PBE+D3(BJ) gives PbVO3 (P4mm) (spins alternating (110) planes) a D_calc of 7.455 g/cc and a mean nearest-neighbour distance of 1.942 angstrom.